Computed values

| crystal | case | functional | remark | migration energy of the Zn–vacancy pair on Ir sites along [-101] [eV] | migration energy of the Zn–vacancy pair on Ir sites along [1-21] [eV] |
|---|---|---|---|---|---|
| lateral Zn diffusion within the coincidence-lattice interface of Ir(111) on Ti-terminated TiN(111) | commensurate 16:13 interface supercell, rotated 13.9°, TiN strained 0.8%/0.8% | DFT (r2SCAN) | this method missed its lab check; an idealized interface; metastable, as the host can rebuild around the defect | 2.56 | 2.56 |